DFT results

The reaction Si-N + H2 → Si-H + H-N of one molecule with one Si-N bond in amorphous Si2N2O (at one 1.75 Å bond picked as typical, with the attacked Si bonded to 1 O and 3 N, and the leaving N to 3 Si at angles of 119° and 132° to the bond) was studied in r2SCAN+rVV10 (remark: a learned potential made the glass), where its zero-point correction to the energy of the molecule beside the bond before it reacts (relative to the free gas and the empty glass) equals 0.15 eV and its zero-point correction to the reaction energy (from the free gas and the empty glass) equals 0.30 eV.